compound & space group & system & functional & remark & C$_{Q}$(²⁵Mg) [MHz] & Voronoi spin population of the atom [electrons] \\
\hline
MgO & Fm-3m & Ga on Mg's site, charge 0, spin 1/2, about Oh symmetry, nucleus: Mg with 6 O at 2.10 Å, 5.95 Å from the atom with the most spin, mean of 12 alike & r2SCAN on HSE06 geometries & this charge is never the stable one & -0.16 & 0.001 \\